Computed values

Calculations on an O atom (bonded to 1 In, 1 Ga and 2 Zn; 3.54 Å from the defect) at interstitial H (charge -1; as H on metal; nearest metals Ga at 1.6 Å, Zn at 1.8 Å, Zn at 2.9 Å, Zn at 3.2 Å and Zn at 3.3 Å) in amorphous form of InGaZnO<sub>4</sub> with DFT (r2SCAN) (remark: such values missed their lab check; a learned potential made the glass; the structure isn't a minimum in HSE06; usually not the lowest form at this charge) yield an oxygen-17 quadrupolar coupling C_Q of 2.46 MHz and an electric field gradient asymmetry parameter of 0.88.